Simulation summary

free-standing (001) slab of tetragonal (P42/nmc) HfO₂ with 6 cation layers, indexed with a = 3.6 Å, b = 3.6 Å, c = 5.2 Å, 2 × (O → NH) per 25 Å² on each surface by HSE06 on r2SCAN+rVV10 geometries (remark: not checked against measurements; it may have no barrier to the lower form; sensitive to the arrangement of H; only metastable) -> vacuum-level difference ΔE_vac between the two sides (absolute value) 0.00 eV, ΔIP vs. bare film (bulk VBM reference, mean of both surfaces) -1.89 eV
wurtzite ZnO, lithium on the zinc site, lowest-energy configuration for each charge state by r2SCAN (remark: unreliable, as a carrier is only weakly bound; not checked against measurements) -> P_min (q = 0), lowest principal value of the elastic dipole tensor P_ij (P > 0 for expansion) -4.4 eV, intermediate eigenvalue of the elastic dipole tensor in charge state 0 (positive for lattice expansion) -4.4 eV, maximum eigenvalue of the elastic dipole tensor P_ij for q = 0 (positive = expansive) -3.8 eV
amorphous In₂O₃, In atom (neighbours O at 2.12, 2.14, 2.15, 2.18 and 2.18 Å; nearest metal In at 3.18 Å; 2.69 Å from the defect) at interstitial H (charge +1; as a hydroxyl; nearest metals In at 2.7 Å, In at 2.7 Å, In at 2.8 Å, In at 3.1 Å and In at 3.3 Å) by LAK ΔSCF on r2SCAN geometries (remark: not checked against measurements; a learned potential made the glass; includes a lasting rearrangement of the glass; without the cell's charged background, about 0.2 eV higher per unit of positive charge) -> XPS chemical shift ΔE_b of the In 3d level relative to its mean in the defect-free film 0.61 eV
Si–Si bond scission by OH⁻ in water for the silicon model cluster SiF₃–Si(SiH₃)₃, 1 M etchant, 3 more waters treated explicitly, associative channel by LC-ωPBE-D3(BJ)/SMD//B3LYP-D4 (remark: this method missed its lab check) -> largest free energy barrier at 25 °C measured from the reactants or any preceding minimum 57.9 kJ/mol, per-bond log10 TST rate (rate in s⁻¹) for 1 M etchant at T = 25 °C 2.6
ZnGaInO₄ [P2/m], nitrogen–tin defect pair (N_O–Sn_Ga), cation-ordered supercell, global-minimum configuration found per charge state by r2SCAN (remark: not checked against measurements) -> defect relaxation volume for q = 0 9.3 Å³, rate of change of formation energy with (001) in-plane biaxial tensile strain at charge 0 -35 meV/%, dE_f/dε (uniaxial stress ∥ [100], tensile ε > 0, q = 0) -3 meV/%
Ge adatom on Mo(110) by PBEsol (remark: not checked against measurements) -> E_ads (vs. isolated atom, negative = bound) -5.360 eV
ferroelectric LiNbO3 [R3c], Ru on Nb's site, in the growth that favours it most, with chemical potentials relative to the elements of -1.39 eV for Ru and -7.72 eV for Nb by r2SCAN with HSE06 band edges (remark: not checked against measurements) -> formation energy in the -3 charge state with the Fermi level at the valence band maximum 11.24 eV, ΔH_f (E_F = E_VBM + E_g/2) 0.61 eV
pair of neutral Na and Os atoms in vacuum, lowest-energy electronic solution found, head-on encounter, energy as E_CM by scalar-relativistic LDA (remark: not checked against measurements) -> distance of closest approach r_0 at E = 300 eV 0.749 Å, distance of closest approach r_0 at E = 1000 eV 0.531 Å, distance of closest approach r_0 at E = 3000 eV 0.3658 Å
zinc-blende GaP, germanium on the gallium site, defects of charge +1, ignoring scattering from mobile carriers by r2SCAN + T-matrix and Boltzmann transport (remark: this method missed its lab check on dopants that give free carriers; the defect's scattering is probably a little low) -> concentration of defects at which the phonon thermal conductivity at 300 K falls by 10% 1.4e+20 cm^-3
H/Si(110) at a coverage of one H on every top-layer Si atom, etch step (*Si)(*SiH)SiCl2 → the surface without it + SiCl2(g) (SiCl2 leaving; once the site has reacted with 1 HCl), A_cell = 1.25 nm² by r2SCAN+rVV10 (remark: its k-points omit Γ, so the gap may be too wide) -> highest occupied orbital energy of the initial slab on the absolute vacuum scale -5.55 eV, LUMO level of the slab before the etch step (E_vac = 0) -3.52 eV, highest occupied orbital energy ε_HOMO of the slab relative to E_vac (post-step, any volatile product removed) -5.33 eV
fcc-Al(111) + 1 O adatom/cell, surface unit cell of area 111 Å² by r2SCAN -> average interfacial Al-O bond length (added atoms to substrate) 1.84 Å
wurtzite GaN, hydrogen interstitial, charge 0, spin 1/2, about C3v symmetry, nucleus: H with 3 Ga at 2.05 Å and 3 N at 2.14 Å, part of the defect and with the most spin by HSE06 (remark: this charge is never the stable one) -> ¹H Fermi contact coupling 1179 MHz, ¹H anisotropic hyperfine constant b (A∥ = a + 2b) 0.78 MHz, spin-up minus spin-down electron count in the atom's Voronoi cell 0.569 electrons, local s-channel spin population (PAW-sphere projection) 0.309 electrons, PAW-sphere p spin population of the atom 0.001 electrons
Ga-Zn-O in the amorphous phase (Ga:Zn at. ratio 1:5), Ga atom (neighbours O at 1.77, 1.78 and 1.79 Å; nearest metal Zn at 3.07 Å; 2.04 Å from the defect) at an O vacancy (charge +2; the missing O was bonded to 1 Ga and 2 Zn; nearest metals Zn at 2.0 Å, Ga at 2.0 Å, Zn at 2.5 Å, Zn at 3.2 Å and Ga at 3.2 Å) by LAK on r2SCAN geometries (remark: such values missed their lab check; a learned potential made the glass) -> nuclear quadrupole coupling constant C_Q of ⁷¹Ga 62.4 MHz, asymmetry parameter of the nuclear quadrupole interaction 0.05
Chevrel-phase Mo₆LaS₈, r2SCAN-optimized geometry by HSE06 + Boltzmann transport with a constant mean free path (remark: the same calculation in r2SCAN missed its lab check; so anisotropic that a polycrystal's value can lie far from the mean) -> Hall carrier density at 295 K from the absolute value of the average Hall coefficient 0.396 ×10²² cm⁻³, Hall mobility per nm of mean free path at 295 K 3.21 cm²/(V s)
gas-phase dissociative ionization e⁻ + GaMe(iPr) → GaMe⁺ + iPr + 2 e⁻ by B2GP-PLYP-D3(BJ)//ωB97X-D3(BJ) (remark: not checked against measurements) -> E_th (thermochemical, 0 K) 8.80 eV
intermediate of the gas-phase ligand exchange Co(tmeda)Cl2 + BH3 → CoH(tmeda)Cl + BH2Cl, quartet, with both the old and the new bonds; tmeda: tetramethylethylenediamine by ωB97X-D3(BJ) -> entropy change from the isolated reactants at 298 K and 1 bar -150.5 J/(mol K), length of the additional Co-B bond between the two reactants 2.56 Å, Mayer bond index of the additional Co–B bond joining the two reactants 0.18, total Hirshfeld charge of the reactant 1 fragment 0.30 e, spin density summed over the first reactant's atoms 2.94